Simulation summary

bare Pt(111) substrate, ordered monolayer of the phosphonic acid C12H27O3P (R-PO(OH)2 → RPO3* + H2, R = dodecyl) by BEEF-vdW on rev-vdW-DF2 geometries (remark: this kind of calculation missed its lab check) → surface density that minimises the energy per adsorbed molecule (3.75, 4.28 and 5 compared) 3.75 molecules/nm²
non-defective Si-O bond near the SiO2-on-GaN(1-100) interface, 1.3 Å into the amorphous SiO2 from interface 1, total charge 0, reaction: Si-O + HF → Si-F + H-O by HSE06 (remark: one path at one site in one model; an end point may not be fully relaxed; not checked against measurements) → forward activation energy 1.69 eV, energy of the transition state relative to the final state 0.73 eV, energy difference between final and initial states, E_f − Ei 0.96 eV
AlInP2 in P-4m2, Cd replacing In (Cd_In) by r2SCAN → Bader charge on Cd for defect charge state q = 0 0.61 e, Bader charge on Cd for defect charge state q = -1 0.61 e
bare tetragonal SrTiO3(001), SrO-ended, ordered monolayer of the phosphonic acid C10H6F17O3P (R-PO(OH)2 → RPO3H* + H*, R = 1H,1H,2H,2H-perfluorodecyl, H* on a surface anion), 1.65 molecules per nm², 1 per cell by BEEF-vdW on rev-vdW-DF2 geometries (remark: not checked against measurements; protons moved, so the layer isn't quite the equation's product) → SAM formation energy per molecule vs the unfunctionalized surface and gas-phase precursor (negative if exothermic) -3.85 eV
reaction Ru(dmbd)(CO)3* → Ru(CO)3* + dmbd* on Al/Ru-terminated RuAl(110), dmbd: 2,3-dimethylbutadiene by harmonic transition-state theory on rev-vdW-DF2 (remark: this method missed its lab check on barriers; only an estimate, as no saddle converged) → log₁₀ of the forward rate constant kf (s⁻¹) at 200 °C 0.7, log₁₀ of the forward rate constant kf (s⁻¹) at 300 °C 3.1, log₁₀ of the forward rate constant kf (s⁻¹) at 400 °C 4.7, log10 of the backward rate constant in site⁻¹ s⁻¹ at 300 °C and unit coverages -8.1, log10 of the reactive sticking coefficient at 300 °C 0.0
Zn4SeS3 in P-43m, interstitial K atom (K_i), an ordered alloy by r2SCAN (remark: this charge state isn't settled) → Bader charge on K for defect charge state q = -1 0.71 e
the gas-phase ligand exchange WOF4 + TiCl4 → WOClF3 + TiCl3F by CCSD(T)//ωB97X-D3(BJ) (remark: not checked against measurements) → enthalpy change of the reaction at 298 K 8.3 kJ/mol
wurtzite AlN, Pt replacing Al (Pt_Al), net spin 2 μB at charge -1 and 1 μB at charge -2 by DD-r²SCAN → (2-/1-) charge transition level above the VBM 4.15 eV, (2-/1-) charge transition level below the CBM 2.50 eV
HF-induced scission of the Si–O linkage of Si(OH)3-OH in the aqueous phase, 6 further explicit waters, etchant at 1 mol/L, associative path by LC-ωPBE-D3(BJ)/SMD//B3LYP-D4 (remark: this method missed its lab check) → reactant-complex free energy at 25 °C, referenced to the free reactants 20.0 kJ/mol, relative Gibbs energy of TS1 (Si-F formation, 25 °C, separated reactants taken as zero) 62.5 kJ/mol, ΔG(INT1, adduct) at 25 °C relative to separated reactants 42.7 kJ/mol, second-intermediate free energy referenced to the free reactants (adduct, 25 °C) 26.8 kJ/mol, free energy at 25 °C of the third activated complex (cleavage of the Si-O bond) with the separated reactants taken as zero 33.5 kJ/mol, product-complex free energy at 25 °C, referenced to the free reactants 3.7 kJ/mol
the reaction Si3H8* → SiH3SiH2* + SiH3* on Si-terminated TaSi2(10-12) precovered with 7.9 CH3O per nm², 1.53 nm² cell by rev-vdW-DF2 (remark: this method missed its lab check on clean surfaces' barriers; the layer has a lower arrangement that the search missed; the surface itself rearranges; counts from the reactant's rearranged layer; the top may be too high, as its layer is in a higher form than the reactant's; the search may have missed a lower arrangement of the layer; may include a further rebuilding of the surface; getting through the layer probably has a higher barrier; only an estimate, as no saddle converged; it binds differently on the clean surface; the clean surface's value is doubtful) → transition-state energy relative to that on the clean surface, both referenced to the gas phase 2.37 eV
rearranged bare monoclinic ZrO2(001) after replacement of 0.9 O/nm² with 2 Cl each, reaction O(surface) + Cl2(g) → 2 Cl(surface) + 1/2 O2(g), 1.07 nm² cell by r²SCAN+rVV10 (remark: not checked against measurements) → mean reaction energy between zero coverage and this coverage -2.45 eV
BN in F-43m, Fe replacing B (Fe_B), net spin 0 μB at charge +1 and 1 μB at charge 0, in a metastable form at charge 0 by r2SCAN (remark: this method missed its lab check) → (0/1+) charge transition level above the VBM 1.77 eV, (0/1+) charge transition level below the CBM 3.22 eV